Computed values

zincblende magnesium selenide by HSE06@PBE -> theoretical minimum vertical band gap 3.561 eV; vs experiment: band gap 4.05 eV (zinc blende, 300 K)
LiAgSe(1 0 0) surface [P2$_1$, No. 4], 4.1-Å-thick slab by PBEsol -> theoretical minimum vertical band gap 1.708 eV
aluminum orthotantalate, (001)-oriented film, slab thickness of about 10 Å by optB88-vdW -> theoretical minimum vertical band gap 3.080 eV
zincblende cadmium(II) selenide by r2SCAN -> theoretical minimum vertical band gap 1.024 eV; vs experiment: band gap 1.7 eV (zincblende, 300 K)
hafnium zirconate(1 0 0) surface [Pmmn, No. 59], 3.6-Å-thick slab by HSE06@PBE -> theoretical minimum vertical band gap 5.596 eV
strontium dihydride(3 1 1) surface [Fm$\bar{3}$m, No. 225], 10.6-Å-thick slab by HSE06@PBE -> theoretical minimum vertical band gap 3.265 eV
LuGaO3 [C2/m], (001) surface, 6.0 Å film by HSE06 -> theoretical minimum vertical band gap 3.575 eV
Sn3ZnO4 [I4mm], sheet, 1 layer by PBE+D3(BJ) -> theoretical minimum vertical band gap 2.597 eV
In$_2$SeS [Pm, No. 6] by HSE06 -> theoretical minimum vertical band gap 1.487 eV
rutile TiO2 [P42/mnm], (001) surface, 4.5 Å film by vdW-DF -> theoretical minimum vertical band gap 1.414 eV; vs experiment: bulk TiO2 (rutile, P42/mnm): smallest direct gap 3.2 eV
Ga$_2$SeS [P$\bar{3}$m1, No. 164], two-dimensional structure, number of layers: 4 by LDA -> theoretical minimum vertical band gap 1.279 eV
orthorhombic CsPbBr3 [Pnma], (010) surface, 9.1 Å film by HSE06 -> theoretical minimum vertical band gap 4.131 eV